Calculated properties

Cd vacancy in CdBeS2 in I-42d was studied in r²SCAN with HSE06 band edges (remark: further charges may be stable), where its no. of unpaired e⁻ (charge +4) equals 0.00, its no. of unpaired e⁻ (charge +2) equals 0.00, its no. of unpaired e⁻ (charge 0) equals 0.00, its no. of unpaired e⁻ (charge -1) equals 1 and its no. of unpaired e⁻ (charge -2) equals 0.00.

Within r2SCAN, the (001) surface plane of MoNTa in P4/nmm (N-terminated, with Ta beneath) is found to have a direction-averaged surface stress (tensile positive) of 4.5 N/m.

Within r2SCAN, a dilute solid solution of cobalt in O3RuSr in R-3c (remark: it replaces Ru; with a chemical potential of -1.2 eV for the replaced atom) is found to have a solution energy E_sol (elemental solute reference) of -1.98 eV.

Within r²SCAN with HSE06 band edges, interstitial Sm in CN2O2Sm2 in P-3m1 (in the growth that favours it most) (remark: further charges may be stable) is found to have a midgap formation energy of 4.05 eV.

Within HSE06, a substitutional As impurity at the N site complexed with a substitutional Si impurity at the Ga site in α-GaN (remark: shallow levels aren't counted) is found to have an only stable charge state of 1 e.

Te on As's site next to a vacancy of As in zinc-blende GaAs in F-43m was studied in HSE06 (remark: Te_As–v_As can rearrange into a lower defect; v_As can rearrange into a lower defect), where its pair binding energy (positive means attraction) for E_F at the VBM equals -0.04 eV.

Within r²SCAN+rVV10 with HSE06 band edges, the Mo vacancy in ordered MoSe1.5S0.5 in P3m1 (site 1b at 1/3 2/3 0.49, in the growth that favours it most) is found to have a formation energy in the +2 charge state with the Fermi level at the valence band maximum of 3.97 eV, a formation energy in the +1 charge state with the Fermi level at the valence band maximum of 3.48 eV, a formation energy in the 0 charge state with the Fermi level at the valence band maximum of 3.63 eV, a formation energy in the -1 charge state with the Fermi level at the valence band maximum of 4.16 eV, a formation energy in the -2 charge state with the Fermi level at the valence band maximum of 5.18 eV and a formation energy in the -3 charge state with the Fermi level at the valence band maximum of 6.52 eV.

The (02-21) surface plane of Ag3SSe3V in R3m (terminated by 3 Ag, with Se beneath, from the bulk band edges) was studied in HSE06, where its valence band maximum below the vacuum level equals 6.44 eV.